Computed values

Formula; Space group; Functional; Interband part of Im ε(ω) at a photon energy of 0.5 eV; Interband part of Im ε(ω) at a photon energy of 0.75 eV; Interband part of Im ε(ω) at a photon energy of 1 eV; Interband part of Im ε(ω) at a photon energy of 1.25 eV; Interband part of Im ε(ω) at a photon energy of 1.5 eV; Interband part of Im ε(ω) at a photon energy of 2 eV
Ba2Pd2Cu; C2/c; r²SCAN; 38; 30; 26; 19; 15; 13